Simulation summary

Calculations on Te substituting for In in beta-InSe [P63/mmc] (1 in 16) with r²SCAN+D3(BJ) yield a substitution energy E_sub of 2.57 eV.
Calculations on Ta_{i}^0 in TaBSe [R-3m, no. 166] (24-atom cell) with r²SCAN+rVV10+SOC yield a density of states N(E) averaged over approximately E_F ± 0.4 eV of 0.386 states/eV per atom.
Calculations on the (010) facet of PdTeSe [P21/m, no. 11] (11.7 Å film) with HSE (remark: doubtful: it includes the strain energy of another functional's geometry) yield a surface energy of 0.65 J/m2.
Calculations on Mn2Co4Ga2C [I4/mmm, no. 139] with r²SCAN (remark: doubtful: it relaxed to a cell whose proportions differ from the given one's by over 8%) yield a cell volume per atom of 11.2 A^3/atom.
With r²SCAN, we obtain for Ca_{Y} in YF3 [P-3c1, no. 165] (1 in 6) a calculated max. energy gap near E_F of 8.353 eV and a calculated ε(lowest unoccupied) − ε(highest occupied) of 0.000 eV.
Calculations on the (100) facet of CeRh2Ge2 [I4/mmm, no. 139] (8.2 Å film) with GGA-PBEsol yield a work function φ of 4.14 eV.
With r²SCAN, we obtain for HfTi2NbN4 [P4mm] a density of states N(E) averaged over approximately E_F ± 0.4 eV of 0.402 states/eV per atom.
Calculations on Cd_{Ga} (next to 6 Ga, 1 Pd and 7 Ru) in Ru5PdGa6 [C2/m, no. 12] (1 in 12) with optPBE-vdW (remark: doubtful: it includes the strain energy of another functional's geometry) yield a substitution energy E_sub of 1.58 eV.
Calculations on Mg2InBi [Pmmn, no. 59] with N12 (remark: doubtful) yield a density of states N(E) averaged over approximately E_F ± 0.4 eV of 0.446 states/eV per atom.
Calculations on AuSnBi [F-43m, no. 216] with r²SCAN+SOC yield a cell volume per atom of 27.3 A^3/atom.
With HSE, we obtain for the (001) facet of Pt5Cu6Zn [Immm, no. 71] (17.1 Å film) (remark: doubtful: it includes the strain energy of another functional's geometry) a surface energy of 1.73 J/m2.
With r²SCAN, we obtain for GeSiCSn [Pmm2, no. 25] a cell parameter a of 3.666 Å, a lattice parameter b of 3.761 Å, a unit-cell edge length c of 10.67 Å, a mass per unit volume of 5.224 g cm⁻³, a mean nearest-neighbour (NN) spacing of 2.225 Å and a shortest interatomic distance of 2.061 Å.
With r²SCAN, we obtain for LaCr2P2 [I4/mmm, no. 139] (remark: doubtful) a cell volume per atom of 17.8 A^3/atom.
With GGA-PBEsol, we obtain for VZnCd2Ga3 [C2/m, no. 12] a shear sound speed (polycrystalline) of 2.632 km/s and a Debye temperature from elastic constants of 336.6 K.
Calculations on Mg2Zn3Te5 [I-4m2] with HSE12 yield a calculated direct band gap of 2.719 eV.
With r²SCAN, we obtain for the (010) facet of IrPdSi2 [Pmc21, no. 26] (18.2 Å film) a density of states N(E) averaged over approximately E_F ± 0.2 eV of 0.205 states/eV per atom.
Calculations on the (110) surface of FeRhAl2 [P4/mmm] (6.2 Å film) with PBEsol+DMFT yield a maximum PM-phase persistent d-shell moment of 1.830 μB and a maximum short-time (τ = 0) d-shell moment of 2.285 μB.
With PBEsol+DMFT, we obtain for CoAg [R-3m] a maximum PM-phase persistent d-shell moment of 1.475 μB and a maximum short-time (τ = 0) d-shell moment of 1.813 μB.
With HSE, we obtain for P_{C} in V4SnC2Se [P-6m2, no. 187] (1 in 8) a substitution energy E_sub of 0.40 eV.
Calculations on ordered WTe0.25S1.75 [Pm, no. 6] with HSE06+D3(BJ) yield a calculated electronic band gap of 0.00 eV.
Calculations on the (110) facet of ordered Hg0.5Zn0.5S0.5Se0.5 [P2221, no. 17] (12.2 Å film) with HISS yield a calculated direct band gap of 2.280 eV.
Calculations on Si substituting for Al (next to 6 Al and 4 Ni) in CaNi5Al7 [C2] (1 in 14) with LDA (remark: doubtful: it includes the strain energy of another functional's geometry) yield a substitution energy E_sub of -0.27 eV.
Calculations on the (100) facet of Y2Pt2In [P4/mbm, no. 127] (3.8 Å film) with HSE (remark: doubtful) yield a density of states N(E) averaged over approximately E_F ± 0.2 eV of 0.740 states/eV per atom.
With HSE, we obtain for Mg2Pb3S5 [C2/m, no. 12] a calculated max. energy gap near E_F of 0.705 eV and a calculated ε(lowest unoccupied) − ε(highest occupied) of 0.705 eV.
With PBEsol+SOC, we obtain for Mg4As3 [I-43d, no. 220] a density of states N(E) averaged over approximately E_F ± 0.4 eV of 0.491 states/eV per atom.
With TM, we obtain for a (110) slab of MgPtIn (about 11 Å thick, with Cd for the outermost In) a density of states N(E) averaged over approximately E_F ± 0.2 eV of 0.464 states/eV per atom.
With GGA-PBEsol, we obtain for a neutral N vacancy in CrNiN2 [I-42d] (32-atom cell) (remark: doubtful) a mean radial shift ⟨Δr⟩ of the defect's first neighbours (negative if inward) of -0.087 Å and a maximum host-atom displacement of 0.158 Å.
Calculations on Cd_{Nb} (site 2 of 2) in beta-NbPt3 (1 in 8) with r²SCAN yield a cell parameter a of 4.908 Å, a lattice parameter b of 5.588 Å, a unit-cell edge length c of 9.329 Å, an average bond length at the dopant site (12 nearest neighbors) of 2.861 Å and a relative change in mean atomic volume of 0.410 %.
With HSE, we obtain for Vac_{Te}^0 (next to 2 Cd and 2 Mg) in Mg3Cd3Se4Te2 [P1, no. 1] (24-atom cell, from the pure elements) (remark: doubtful: it includes the strain energy of another functional's geometry) an E_form of 2.70 eV.
With HSE, we obtain for AgPd5InSb [I4mm, no. 107] a calculated electronic band gap of 0.00 eV.
With PBEsol+D3(BJ), we obtain for Sn_{Ga} (site 2 of 2) in ordered Ga0.375Al0.625P [Amm2, no. 38] (1 in 6) (remark: doubtful: it includes the strain energy of another functional's geometry) a substitution energy E_sub of 1.44 eV.
Calculations on the (110) facet of Ga2GeBi [I-42d, no. 122] (10.6 Å film) with r²SCAN+SOC yield a work function φ of 4.39 eV.